CdSnZn2Te4(100) (#12), 20.5 Å thick
functional: HSE06
work function: 4.5 eV

YP5(001) (#11), 5.2 Å thick
functional: PBEsol
surface energy: 1.0 J/m2

SrZnBiF (#129), Se_Bi center, substituted fraction x = 1/8
functional: PET-OMat-S (machine-learned potential)
substitution energy: -1.1 eV

B4P3As(11-20) (#156), 6.5 Å thick
functional: r2SCAN
electron affinity: 4.3 eV